DFT results

At the r2SCAN meta-GGA level, a metal with a share of the trapped electrons at an O vacancy holding one H (charge -1; with two electrons trapped on metals) in amorphous indium gallium zinc oxide with an atomic ratio of In:Ga:Zn = 2:1:2 (remark: such values missed their lab check, which had only other elements; a learned potential made the glass; most sites may ionize in a larger cell; some sites aren't minima in HSE06; some sites include a lasting rearrangement of the glass; most sites are probably less stable than at charge +1) shows a 28-site mean of the magnitude of C_Q = eQV_zz/h for In-115 where the atom in question is In of 258 MHz, a ¹¹⁵In nuclear quadrupole coupling constant C_Q (absolute value, minimum over 28 indium sites) of 87 MHz, a highest absolute value of C_Q(¹¹⁵In) across 28 sites occupied by indium of 451 MHz, a 1σ dispersion in the magnitude of C_Q (e²qQ/h) for ¹¹⁵In over 28 indium sites of 86 MHz, a ¹¹⁵In NMR quadrupolar coupling magnitude abs(C_Q), averaged over the 6 sites with 3 In–O bonds each of 312 MHz and a ¹¹⁵In NMR quadrupolar coupling magnitude abs(C_Q), averaged over the 13 sites with 4 In–O bonds each of 248 MHz.
At the r2SCAN meta-GGA level, the nearest metal to an H on metal at interstitial H (charge -1) in amorphous indium gallium zinc oxide with an atomic ratio of In:Ga:Zn = 4:1:1 (remark: such values missed their lab check, which had only other elements; a learned potential made the glass; some sites aren't minima in HSE06; some sites include a lasting rearrangement of the glass; most sites probably have a lower form) shows a 15-site mean of the magnitude of C_Q = eQV_zz/h for In-115 where the atom in question is In of 254 MHz, a ¹¹⁵In nuclear quadrupole coupling constant C_Q (absolute value, minimum over 15 indium sites) of 167 MHz, a highest absolute value of C_Q(¹¹⁵In) across 15 sites occupied by indium of 377 MHz, a 1σ dispersion in the magnitude of C_Q (e²qQ/h) for ¹¹⁵In over 15 indium sites of 66 MHz and a ⟨abs(C_Q)⟩ of ¹¹⁵In over 9 sites bonded to 4 O and 1 H of 239 MHz.
At the LAK on r²SCAN geometries level, a metal with a share of the trapped electrons at interstitial H (charge -1; with two electrons trapped on metals) in amorphous indium gallium zinc oxide with an atomic ratio of In:Ga:Zn = 1:1:2 (remark: such values missed their lab check, which had only other elements; a learned potential made the glass; most sites may ionize in a larger cell; some sites aren't minima in HSE06; most sites include a lasting rearrangement of the glass; most sites are probably less stable than at charge +1) shows a ¹¹⁵In NMR quadrupolar coupling magnitude abs(C_Q), averaged over the 5 sites with 5 In–O bonds each of 185 MHz.
According to HSE06 on r²SCAN geometries, the nearest metal to an H on metal at interstitial H (charge -1) in In-Zn-O in the amorphous phase (In:Zn at. ratio 2:1) (remark: such values missed their lab check, which had only other elements; a learned potential made the glass; some sites aren't minima in HSE06; some sites include a lasting rearrangement of the glass; most sites probably have a lower form) has a 17-site mean of the magnitude of C_Q = eQV_zz/h for In-115 where the atom in question is In of 260 MHz, a ¹¹⁵In nuclear quadrupole coupling constant C_Q (absolute value, minimum over 17 indium sites) of 158 MHz, a highest absolute value of C_Q(¹¹⁵In) across 17 sites occupied by indium of 418 MHz, a 1σ dispersion in the magnitude of C_Q (e²qQ/h) for ¹¹⁵In over 17 indium sites of 79 MHz, a ⟨abs(C_Q)⟩ of ¹¹⁵In over 3 sites bonded to 4 O and 1 H of 285 MHz and a ⟨abs(C_Q)⟩ of ¹¹⁵In over 14 sites bonded to 5 O and 1 H of 255 MHz.
At the HSE06 on r²SCAN geometries level, a metal with a share of the trapped electrons at an O vacancy holding one H (charge -1; with two electrons trapped on metals) in amorphous indium gallium zinc oxide with an atomic ratio of In:Ga:Zn = 3:1:1 (remark: such values missed their lab check, which had only other elements; a learned potential made the glass; most sites may ionize in a larger cell; some sites include a lasting rearrangement of the glass; most sites are probably less stable than at charge +1) shows a ¹¹⁵In NMR quadrupolar coupling magnitude abs(C_Q), averaged over the 3 sites with 5 In–O bonds each of 148 MHz.
According to LAK on r²SCAN geometries, a metal with a share of the trapped electrons at an O vacancy (charge 0) in amorphous indium gallium zinc oxide with an atomic ratio of In:Ga:Zn = 5:1:3 (remark: such values missed their lab check, which had only other elements; a learned potential made the glass; some sites may ionize in a larger cell; some sites aren't minima in HSE06) has a ¹¹⁵In NMR quadrupolar coupling magnitude abs(C_Q), averaged over the 9 sites with 5 In–O bonds each of 175 MHz.